DFT results

LAK on r2SCAN geometries run on a-InGaZnO (In:Ga:Zn = 1:3:6), O atom (bonded to 1 Ga and 3 Zn; 2.81 Å from the defect) at interstitial H (charge -1; as a hydroxyl; nearest metals Ga at 2.4 Å, Zn at 2.5 Å, Zn at 2.6 Å, Zn at 2.7 Å and Ga at 2.9 Å) (remark: such values missed their lab check; a learned potential made the glass; metals trap two of the electrons, and in HSE06 such forms are almost never as stable as charge +1; includes a lasting rearrangement of the glass) finished: quadrupole coupling C_Q of ¹⁷O = 1.87 MHz
LDA run on Ti-substituted Pca2₁ ZrO2, 6.25% of cation sites, (111) film at -3% biaxial strain, one quasi-random Zr30Ti2O64 cell, lowest unconstrained path found for polarization reversal in 32 formula units (remark: not checked against measurements; the path passes a structure below both polar states) finished: switching barrier = 12.5 meV per formula unit
HSE06 on r2SCAN geometries run on InGaZnO4:Ti (R3m, 11.1% substitution on the In site, [Ti] = 1.4×10²¹ cm⁻³), crystal with Ga and Zn in separate layers, periodic array of neutral dopants, at the undoped r2SCAN lattice, no spin-orbit coupling (remark: not checked against measurements; one dopant per cell can't show mixed charge states) finished: number of free carriers per dopant in the host's bands = 0.00
r2SCAN ΔSCF run on a-InGaZnO (In:Ga:Zn = 3:1:2), In atom (neighbours O at 2.02, 2.07, 2.08, 2.22 and 2.33 Å; nearest metal Zn at 2.99 Å; 2.72 Å from the defect) at interstitial H (charge +1; as a hydroxyl; nearest metals In at 2.6 Å, In at 2.7 Å, In at 2.7 Å, Zn at 2.9 Å and Ga at 3.0 Å) (remark: not checked against measurements; a learned potential made the glass; the structure isn't a minimum in HSE06; without the cell's charged background, about 0.2 eV higher per unit of positive charge) finished: core-level In 3d binding-energy shift (relative to its element's mean in the defect-free film) = 0.01 eV
optB88-vdW//PBE0-D3(BJ) run on gas-phase reaction PhMe → cyclo[CCHCHCHCHCH] + CH3 (remark: not checked against measurements) finished: reaction enthalpy at 298 K = 415.2 kJ/mol
LAK on r2SCAN geometries run on In2O3 with an amorphous structure, O atom (bonded to 4 In; 3.58 Å from the defect) at an O vacancy holding one H (charge +1; as H on metal; the missing O was bonded to 3 In; nearest metals In at 1.9 Å, In at 2.0 Å, In at 2.9 Å, In at 3.6 Å and In at 3.7 Å) (remark: such values missed their lab check; a learned potential made the glass) finished: quadrupole coupling C_Q of ¹⁷O = -2.95 MHz
transition-state theory on HSE06-D3(BJ)//r2SCAN+rVV10 with a CCSD(T) cluster correction run on NH2/NH-terminated β-Si3N4(0001) (6.0 NH2/nm², 6.0 NH/nm²), etch step (*N)2(*NH)SnF + HF(g) + H2O(g) → (*N)2SnF2···*NH2 + H2O(g) (HF adding across the Sn-N back bond (to *NH), with H2O as the proton's relay; Sn in place of the reacting Si atom), 1.50 nm² cell (remark: r2SCAN+rVV10 missed its lab check on barriers; a lower path may exist) finished: log10 of the rate constant of crossing the barrier in s⁻¹ (from the adsorbed state, 25 °C) = -7.7, log10 of the rate constant of crossing the barrier in s⁻¹ (from the adsorbed state, 250 °C) = 0.6, log10 of the rate constant of crossing the barrier in s⁻¹ (from the adsorbed state, 600 °C) = 5.0
optB88-vdW//rev-vdW-DF2 run on H-transfer step from adsorbed CH3CHCH2 to the Mo(110) surface, CH3CHCH2* → CH3CCH2* + H* (remark: not checked against measurements) finished: reaction energy (each species adsorbed separately) = -0.46 eV
RPA@PBEsol//r2SCAN+rVV10 run on WF6(ads) on freestanding ML-MoS2, coverage 0.72 per nm², intact (remark: not checked against measurements) finished: adsorption energy (negative if bound) = -0.22 eV
HISS run on H at an interstitial site in low-density amorphous InGaZnO4, ρ = 5.53 g cm⁻³, mean over sites (remark: a learned potential made the glass; not checked against measurements) finished: lowest single-hop barrier (charge +1, the proton moves to another O) = 0.74 eV
CCSD(T)//ωB97X-D3(BJ) run on the gas-phase dissociative ionization e⁻ + ZrHCl → ZrCl⁺ + H + 2 e⁻ (remark: not checked against measurements) finished: thermochemical threshold energy at 0 K = 9.65 eV
a mean-field microkinetic model on r2SCAN+rVV10//rev-vdW-DF2 (worse than guessing on published processes) run on three-pulse thermal ALD process for WSi2 with W(C6H6)2 first, SiHCl3 second and H2 third on Si-terminated tetragonal WSi2(112), doses: 10 Pa for 2 s then 100 Pa for 10 s then 100 Pa for 10 s, with 5 s purges (remark: this model missed its lab check; the model has no sink for the precursor's carbon, so any that stays limits growth; some by-products' volatility is assumed; no growth of WSi2, with solid SiC favoured; that may be false, as this functional puts deposition too far uphill) finished: net Si growth per cycle (300 °C) = 0.00 atoms/nm², net W growth per cycle (300 °C) = 0.00 atoms/nm²
B3LYP-D4/C-PCM run on third transition state in the aqueous cleavage of the Si-O bond of Si(NHSiH3)(OSiH3)(OH)-OSiH3 (a cluster model of silicon oxynitride) by H3PO4, 3 further explicit waters, etchant at 1 mol/L, associative path; at this point: Si-O breaks finished: Si-O distance (bond to the leaving group) = 2.317 Å, magnitude of the imaginary frequency = 105 cm-1
r2SCAN with HSE06 band edges run on rhombohedral YOF (R-3m), Ru on Y's site finished: zero phonon line (hole capture at charge -1) = 3.60 eV, relaxation energy (hole capture at charge -1) = 1.07 eV, mean phonon energy (hole capture at charge -1) = 59 meV, lower bound on the Huang Rhys factor (hole capture at charge -1) = 18.0, classical barrier to nonradiative capture (hole capture at charge -1) = 1.50 eV, emission width at 300 K (hole capture at charge -1) = 0.66 eV
r2SCAN-D4//ωB97X-D3(BJ) run on the gas-phase dissociative ionization e⁻ + GaMe2(vinyl) → GaMe2 + C2H3⁺ + 2 e⁻ (remark: not checked against measurements) finished: thermochemical threshold energy at 0 K = 12.10 eV
HSE run on non-crystalline Al2O3 layer over a non-crystalline SiO2 underlayer, Al atom (bonded to 4 O at 1.71 to 1.81 Å; 3.6 Å from the defect's centre; 0.3 Å into the amorphous Al2O3 from the interface) at interstitial H (charge -1; 1.5 Å into the amorphous Al2O3 from the interface) in a stack (remark: one small model of the interface) finished: intrinsic-atomic-orbital (IAO) charge of Al (ground state) = 1.39 e
transition-state theory on r2SCAN+rVV10 run on amorphous HfO2 with 6.7 OH/nm², tetrakis(dimethylamido)hafnium adsorbed on a full inhibitor layer of hexamethyldisilazane (bound by SiMe3(NHSiMe3) + H* → SiC3H9* + SiC3H11N; 2.5 per nm²), 1.19 nm² cell, gas at 10 Pa (remark: not checked against measurements; one patch of a glass that a learned potential made; with estimated vibrations) finished: log10 of the equilibrium fractional coverage by the intact molecule, ignoring reactions (250 °C) = -8.3
RPA+rSE@PBEsol//r2SCAN+rVV10 run on SiCl4 adsorbed on α-quartz SiO2(10-10) with 7.6 vicinal silanols per nm², coverage 0.76 per nm², intact (remark: not checked against measurements) finished: adsorption energy (negative if bound) = -0.35 eV
ωB97X-D3(BJ) run on gaseous Nb(NtBu)Cl2⁻, triplet, anion of: (tert-butylimido)dichloroniobium (remark: a ground state's spin is unsure) finished: Hirshfeld charge on the Nb atom = 0.35 e, Hirshfeld charge on the tert-butylimido ligand = -0.50 e, Hirshfeld charge on each Cl atom = -0.42 e, Hirshfeld spin population on the Nb atom = 1.87, Hirshfeld spin population on the tert-butylimido ligand = -0.01, Hirshfeld spin population on each Cl atom = 0.07
r2SCAN+rVV10 with PBEsol's Born charges and ε∞ run on perovskite SrTiO3 with 1 Ce for Ti in 8 formula units, stress-free, space group R3, pseudocubic axes a ≤ b ≤ c, single domain at 0 K and fixed strain (remark: this method missed its lab check; the cell is polar, so this may be a frozen ferroelectric's response; omits the quantum motion that keeps real SrTiO3 non-polar) finished: mean static permittivity = 51.1, static permittivity along a = 51.1, static permittivity along b = 51.1, static permittivity along c = 51.1
HSE run on non-defect Si-O bond near the interface of a-InGaZnO4 covered by a-SiO2, 0.1 Å into the amorphous InGaZnO4 from interface 2, total charge 0, reaction: Si-O + H2 → Si-H + H-O (remark: one path at one site in one model; an end point may not be fully relaxed; more than one step, with one saddle converged; the path dips below its end; the products have a lower arrangement; not checked against measurements) finished: reverse barrier = 0.59 eV
r2SCAN+rVV10//rev-vdW-DF2 run on fragmentation of surface-bound Mo(NH2)(CO)3 into surface-bound Mo(CO)3 and NH2 on the (001) face of beta-Mo2N terminated by molybdenum and nitrogen (remark: this method puts whole depositions too far uphill) finished: reaction energy (each species adsorbed separately) = 0.15 eV
ωB97M-V//ωB97X-D3(BJ) run on gaseous NiCl(OH), name: chloro(hydroxo)nickel finished: Ni 3d share of the orbital emptied by vertical ionization = 78 %, Ni 4s share of the orbital emptied by vertical ionization = 14 %, Cl 3p share of the orbital emptied by vertical ionization = 5 %, root-mean-square radius of the orbital emptied by vertical ionization = 1.0 Å
ωB97M-V/SMD//B3LYP-D4 with no outer waters run on aqueous conversion of [B(O2)(OH)3]²⁻ (tetrahedral, singlet, ligand bound by 1 O) to [BO(O2)(OH)]²⁻ (trigonal planar, singlet, ligand bound by 1 O), balanced by liquid water; ligand, in any protonation state: peroxide (remark: not checked against measurements) finished: standard Gibbs energy change at 25 °C = -0.3 kJ/mol
PBEsol ΔSCF on r2SCAN+rVV10 geometries run on bare NiSi (010) substrate (Pnma axes, b < a, c), C atom (in C3H5O; bonded to O and C, and to Si and Ni of the surface) of reacted EtCOOH (split into C3H5O (on Ni and Si) and OH (on Si)), coverage 0.89 per nm² (remark: not checked against measurements; the thin slab distorts; the surface is metastable, as it has a lower form; other products may be lower) finished: core-level C 1s binding-energy shift (relative to C bonded to 2 O and C in gaseous EtCOOH, after adding the adsorbate-free surface's work function) = -5.66 eV
HSE06 on r2SCAN geometries run on a-InZnO (In:Zn = 2:1), H atom (of a hydroxyl; nearest O at 0.980 and 1.87 Å; its O has Zn at 2.08 Å (which has 5 O), In at 2.24 Å (5 O), Zn at 2.26 Å (5 O)) at interstitial H (charge -1; as a hydroxyl; nearest metals Zn at 2.5 Å, Zn at 2.6 Å, In at 2.6 Å, In at 2.6 Å and In at 2.8 Å) (remark: such values missed their lab check, which had only other elements; a learned potential made the glass; it may ionize in a larger cell; metals trap two of the electrons, and in HSE06 such forms are almost never as stable as charge +1; includes a lasting rearrangement of the glass) finished: quadrupole coupling C_Q of ²H = 0.249 MHz, field-gradient asymmetry η = 0.05
r2SCAN+rVV10 + harmonic transition-state theory on rescaled r2SCAN geometries and vibrations run on Ag (Fm-3m, cubic), interstitial O diffusion, under 1 bar of O2, as if the solution stayed dilute and no compound formed (remark: the same calculation in r2SCAN missed its lab check on diffusivities) finished: log10 of the permeability in atoms/(m s) (100 °C) = 10.6, log10 of the permeability in atoms/(m s) (400 °C) = 14.0, log10 of the permeability in atoms/(m s) (800 °C) = 15.6
DD-PBE0 on HSE06 geometries run on cubic Y2O3 (Ia-3, cubic), O-site vacancy (V(O)), charge -1, spin 1/2, about C1 symmetry, nucleus: Y with 5 O at 2.23 to 2.33 Å, 3.55 Å from the atom with the most spin finished: net spin on the atom (in its Voronoi cell) = -0.027 electrons
HSE06 on r2SCAN geometries run on a-GaZnO (Ga:Zn = 2:1), O atom (neighbours Ga at 1.80 Å (which has 4 O), Ga at 1.89 Å (3 O), Zn at 1.95 Å (4 O); 2.62 Å from the defect) at an O vacancy (charge +1; the missing O was bonded to 3 Ga; nearest metals Ga at 1.7 Å, Ga at 2.4 Å, Zn at 3.3 Å, Zn at 3.4 Å and Ga at 3.5 Å) (remark: not checked against measurements; a learned potential made the glass; this form is never the stable one in HSE06) finished: isotropic ¹⁷O hyperfine coupling = -61.8 MHz, principal ¹⁷O hyperfine value (smallest in size) = -48.0 MHz, principal ¹⁷O hyperfine value (middle in size) = -48.6 MHz, principal ¹⁷O hyperfine value (largest in size) = -88.9 MHz
r2SCAN+rVV10 run on monolayer PtS2 on a polar monolayer of α-In2Se3-type Ga2S3, 1×1 on 1×1 cells, the polar layer strained to fit, the polar layer's dipole towards PtS2, which lies on its fourfold side (remark: not checked against measurements) finished: interlayer binding energy = 17.27 meV/Å², interlayer spacing between the facing atomic planes = 3.070 Å, electrostatic potential step (vacuum above minus below) = 1.439 V, electron transfer from the polar layer to PtS2 = 5.77 ×10¹² cm⁻²
r2SCAN+rVV10 run on monoclinic (P21/c) ZrO2 with Al on 6.25% of the cation sites, Gd on 6.25% of the cation sites and compensating vacancies on 3.12% of the O sites, stress-free, one quasi-random Zr28Al2Gd2O62 cell finished: effective coordination number of Al = 5.2, mean bond length of Al = 1.920 Å, effective coordination number of Zr = 6.5, mean bond length of Zr = 2.133 Å, effective coordination number of Gd = 6.8, mean bond length of Gd = 2.303 Å
ωB97M-V//ωB97X-D3(BJ) run on the gas-phase silylation TiI4 + Si2H6 → Ti(SiH3)I3 + SiH3I finished: Eckart tunneling factor at the highest transition state (100 °C) = 1, Eckart tunneling factor at the highest transition state (200 °C) = 1, Eckart tunneling factor at the highest transition state (300 °C) = 1, Eckart tunneling factor at the highest transition state (400 °C) = 1